Al₂B₂P₂O₁₁ in Imm2; DFT (PBE); magnetic moment 0.0 μB/atom
Pb₂NiIrO₆ in C2/m; r2SCAN meta-GGA; magnetic moment 0.0 μB/atom
Mn₂FeTaO₆ in R3; r2SCAN meta-GGA; magnetic moment 0.0 μB/atom
gamma-MnS in P6₃mc; r2SCAN meta-GGA; magnetic moment 0.0 μB/atom